r2SCAN+D3(BJ)-ATM gives Li2InGaTe4 (I-4) a hole mass (harmonic mean over directions) of 0.412 m_e.
DFT (r2SCAN) predicts that Be2SiCN4 (I212121) has a hole mass (harmonic mean over directions) of 1.435 m_e and a highest zone-centre vibration of the computed cell of 1046 cm⁻¹.
DFT (LDA) gives Cd2AlPN4 (Pmn21) a hole mass (harmonic mean over directions) of 1.260 m_e.
DFT (r2SCAN) predicts that BeHg4Te5 (I-4) (remark: doubtful: the gap is so narrow that the bands may be inverted) has a hole mass (harmonic mean over directions) of 0.068 m_e.
r2SCAN+rVV10 gives MgCrO4 (P21/c) (remark: doubtful) a hole mass (harmonic mean over directions) of 3.018 m_e.
DFT-PBEsol predicts that CsRbLi4I6 (C2/m) has a hole mass (harmonic mean over directions) of 0.703 m_e, a shear modulus (Hill average) of 7.63 GPa, a Young's modulus (Hill average) of 19.67 GPa, a Poisson's ratio (Hill average) of 0.290 and a longitudinal speed of sound in a polycrystal of 2.534 km/s.
DFT (r2SCAN) gives Zn2ZrTiN4 (P2/m) (remark: doubtful) a hole mass (harmonic mean over directions) of 0.587 m_e.
OFR2 gives CaCdF2Cl2 (P2/m) (remark: doubtful) a hole mass (harmonic mean over directions) of 4.395 m_e.
hybrid DFT (HSE06) predicts that La2In2TeSe3 (Pm) (remark: doubtful: the gap is so narrow that the bands may be inverted) has a hole mass (harmonic mean over directions) of 0.220 m_e.
AK13 predicts that CaB2SiO6 (R-3) has a hole mass (harmonic mean over directions) of 3.102 m_e.
revTPSS predicts that La3Au3SbP2H3 (R3) (remark: doubtful: the gap is so narrow that the bands may be inverted) has a hole mass (harmonic mean over directions) of 0.267 m_e.
DFT (r2SCAN) gives Y2ScAg3O6 (C2/m) (remark: doubtful) a hole mass (harmonic mean over directions) of 0.812 m_e.
r2SCAN+D3(BJ) predicts that La4TeSe3S2 (Pm) has a hole mass (harmonic mean over directions) of 2.614 m_e, a highest zone-centre vibration of the computed cell of 223.5 cm⁻¹ and an energy of mixing from La2Te2S and La2Se2S in the R-3m structure of 2.111 meV/atom.
DFT (LDA) gives KGaC2O6 (R-3) (remark: doubtful) a hole mass (harmonic mean over directions) of 3.474 m_e.
DFT (r2SCAN) gives Ba2MgSeO6 (Fm-3m) (remark: doubtful) a hole mass (harmonic mean over directions) of 1.402 m_e.
r2SCAN-L gives MgHgS2 (I-42d) a hole mass (harmonic mean over directions) of 0.586 m_e.